r²SCAN gives CuMg$_2$AlS$_4$ [Pmn2$_1$, orthorhombic] an electronic permittivity by r2SCAN of 4.72.
r2SCAN+rVV10 with HSE06 band edges predicts that the SrO(100) (Fm$\bar{3}$m)/ZnP$_2$(001) (P4$_3$2$_1$2) heterojunction, fit 2 has a valence offset (film less substrate) of -0.966 eV and a conduction offset (film less substrate) of 1.68 eV.
r2SCAN with HSE06 band edges predicts that V on Ge(111) has an electron barrier of 0.678 eV and a hole barrier of -0.0249 eV.
HSE06 + SOC predicts that the interface of Si with Si$_{1-x}$Ge$_x$ (x = 0.5625) on a (001) Si$_{0.625}$Ge$_{0.375}$ substrate has an electron barrier from the first layer into the second of 0.434 eV, a hole barrier from the first layer into the second of -0.393 eV, a theoretical first layer's gap of 0.875 eV and a theoretical second layer's gap of 0.916 eV.
r2SCAN+rVV10 gives BN(0001) (P6$_3$/mmc) grown on CdS(110) (F$\bar{4}$3m) a work of separation of 0.253 J/m², a shortest distance across of 3.29 Å and an interface dipole of -0.290 eV.
r2SCAN+rVV10 predicts that BaHfN$_2$(001) (P4/nmm) grown on GeTe(11$\bar{2}$0) (R3m) has a work of separation of 0.511 J/m², a shortest distance across of 3.60 Å and an interface dipole of -1.97 eV.
r2SCAN+rVV10 with HSE06 band edges predicts that the SrCl$_2$(111) (Fm$\bar{3}$m)/Ba$_2$Bi$_2$O$_5$(10$\bar{1}$) (P2$_1$/c) heterojunction has a valence offset (film less substrate) of -2.42 eV and a conduction offset (film less substrate) of 1.50 eV.
r2SCAN+rVV10 gives PtCoO$_2$(0001) (R$\bar{3}$m) grown on MgO$_2$H$_2$(0001) (P$\bar{3}$m1), fit 2 (remark: this method failed a lab check: work of separation) a work of separation of 0.633 J/m².
r2SCAN+rVV10 predicts that Fm-3m NaI(100) on Fm-3m KBr(100) has a work of separation of 0.370 J/m², a shortest distance across of 3.12 Å and an interface dipole of 0.903 eV.
r2SCAN+rVV10 with HSE06 band edges predicts that I41/a CaMoO4(112) on I-42m Zr3GeO8(001), fit 2 has a valence offset (film less substrate) of -0.335 eV and a conduction offset (film less substrate) of -1.23 eV.
r2SCAN+rVV10 gives P63/mmc Ru(10-11) on P63/mmc V2AlC(0001) a work of separation of 6.40 J/m², a shortest distance across of 2.35 Å and a contact potential of 0.181 eV.
r2SCAN+rVV10 predicts that bilayer GeAs2 (remark: this method failed a lab check: normal stiffness) has a normal stiffness of 50.1 GPa/nm.
r2SCAN+rVV10 gives Cmc21 Mg2PN3(100) on R-3 ZnSnF6(11-20) a work of separation of 1.43 J/m², a shortest distance across of 1.86 Å and an interface dipole of -2.38 eV.
r2SCAN+rVV10 predicts that NaCl(100) (Fm$\bar{3}$m) grown on ZnIn$_2$Te$_4$(100) (I$\bar{4}$) has a work of separation of 0.106 J/m², a shortest distance across of 3.48 Å and an interface dipole of -0.0381 eV.
r2SCAN+rVV10 with HSE06 band edges gives the ZnS(110) (F$\bar{4}$3m)/Si$_3$N$_4$(10$\bar{1}$0) (P31c) heterojunction a valence offset (film less substrate) of 0.572 eV and a conduction offset (film less substrate) of -2.17 eV.
r2SCAN+rVV10 gives Fm-3m BaF2(110) on Pa-3 SrN2O6(110) a work of separation of 0.526 J/m², a shortest distance across of 2.35 Å and an interface dipole of -1.42 eV.
r2SCAN+rVV10 with HSE06 band edges gives Pd(001) on SiO2(0001) (quartz structure) an electron barrier of 2.75 eV. As measured, Pd on SiO2 (amorphous) has a Schottky barrier for electrons of 4.2 eV (film).
r2SCAN+rVV10 gives FeSn(0001) (P6/mmm) grown on TiO$_2$(101) (P4$_2$/mnm), fit 2 (remark: this method failed a lab check: work of separation) a work of separation of 1.48 J/m².
HSE06 + SOC gives In0.375Ga0.625N/In0.375Al0.625N on In0.375Ga0.625N(0001) (remark: this method failed a lab check: barrier for holes) a hole barrier from the first layer into the second of 0.345 eV.
r2SCAN+rVV10 gives R-3m Sb(0001) on F-43m ZnS(111)A, fit 2 a shortest distance across of 3.09 Å and an interface dipole of -0.244 eV.
r2SCAN+rVV10 predicts that Fe$_3$O$_4$(111) (Fd$\bar{3}$m) grown on WB$_2$(0001) (P6$_3$/mmc) has a work of separation of 3.65 J/m², a shortest distance across of 2.03 Å and a contact potential of 0.718 eV.
r2SCAN+rVV10 with HSE06 band edges gives R-3c GaF3(01-12) on R-3c AlF3(01-12) a valence offset (film less substrate) of -0.289 eV and a conduction offset (film less substrate) of -3.27 eV.
r2SCAN+rVV10 with HSE06 band edges gives Fm-3m NaBr(100) on Pm-3m CsPbCl3(100) a valence offset (film less substrate) of -1.83 eV and a conduction offset (film less substrate) of 1.96 eV.
r2SCAN with HSE06 band edges gives the NiSi–InGaAs$_2$(110) interface (remark: this method failed a lab check: a barrier's change between two contacts on one III–V crystal; this method failed a lab check: a barrier's change between two nitrides or other such compounds on Si or Ge) an electron barrier of -0.156 eV and a hole barrier of 0.674 eV.
r2SCAN+rVV10 with HSE06 band edges predicts that Fm-3m Au(100) on I4/mmm Ba2SnO4(001) (remark: this method failed a lab check: a barrier's change between two metals on one substrate) has an electron barrier of 2.47 eV and a hole barrier of 1.95 eV.
r2SCAN+rVV10 predicts that W(100) (Pm$\bar{3}$n) grown on Ni$_3$Ge(100) (Pm$\bar{3}$m) has a work of separation of 6.50 J/m², a shortest distance across of 2.40 Å and a contact potential of 0.124 eV.
r2SCAN+rVV10 predicts that Ti$_6$O(10$\bar{1}$0) (P$\bar{3}$1c) grown on ScNbO$_4$(010) (P2/c) has a shortest distance across of 1.97 Å and an interface dipole of -0.818 eV.
r2SCAN+rVV10 predicts that TiN(100) (Fm$\bar{3}$m) grown on SnO$_2$(110) (P4$_2$/mnm) has a shortest distance across of 1.95 Å and an interface dipole of -2.77 eV.
r2SCAN+rVV10 predicts that CoGa(110) (Pm$\bar{3}$m) grown on SrO(100) (Fm$\bar{3}$m) (remark: this method failed a lab check: work of separation) has a work of separation of 0.781 J/m².
r2SCAN+rVV10 gives Fm-3m NaCl(100) on I4/mmm Sm2O2Te(101), fit 3 a work of separation of 0.638 J/m², a shortest distance across of 2.31 Å and an interface dipole of 0.842 eV.
r2SCAN+rVV10 with HSE06 band edges predicts that Cr(110) on LaAlO3(11−20) (rhombohedral perovskite structure) has an electron barrier of 1.11 eV.
GGA-PBEsol predicts that Ti9Re7Ni2 [Cmmm] (partner: Cu(111), face: (0 1 0)) has a work of adhesion to Cu(111) by PBEsol of 3.79 J/m² and a wetting ratio with Cu(111) by PBEsol of 1.15.